Calculated properties

Task: estimate the r²SCAN+rVV10 result for a neutral vacancy on the hafnium sublattice (V(Hf)) (site 2 of 2) in monoclinic ordered Hf0.8Zr0.2C (C2/m) (30-atom cell, from the pure elements) (remark: doubtful: it includes the strain energy of another functional's geometry).
Answer: E_form 9.98 eV

Q: What does r2SCAN meta-GGA give for a neutral aluminum antisite on the tellurium site (Al(Te)) in rhombohedral Al2CTe (R3m) (64-atom cell, from the pure elements) (remark: doubtful: it includes the strain energy of another functional's geometry)?
A: The E_form is 1.66 eV.